First-principles data

Al₃AcS₆ in No. 146 / LDA / 1/α at 30.4 nm (TDDFT) 188.5 nm / 1/α at 58.4 nm (TDDFT) 12.7 nm / TDDFT reflectance at 30.4 nm 0.29 % / TDDFT reflectance at 58.4 nm 9.4 % / attenuation length at λ = 30.4 nm normalized to its value at λ = 58.4 nm 14.8